Simulation summary

near-interface O vacancy with added NH, for a-Al2O3 on a-In3GaZn2O8, within non-crystalline In3GaZn2O8, 0.4 Å from interface no. 1 by TASK (remark: one site in one model; the glass itself may hold the carrier; the passivant doesn't stay bonded at the defect; includes a wider rearrangement of the stack; an unsure charge correction; the same calculation in HSE06 missed its lab check) -> (+6/+3) charge transition level above the VBM of amorphous In3GaZn2O8 0.20 eV
near-interface Ga_Hf in an a-HfO2/a-In3GaZn2O8 stack, z = 1.9 Å into a-HfO2 (z = 0 at interface 1), bonding neighbors: 8 O by DFT (r2SCAN) (remark: one site in one model; includes a wider rearrangement of the stack; involves a charge at which the stack's own anions bond to each other; not converged with the cell's size; the same calculation in HSE06 missed its lab check) -> (+1/-1) charge transition level above the VBM of amorphous In3GaZn2O8 0.40 eV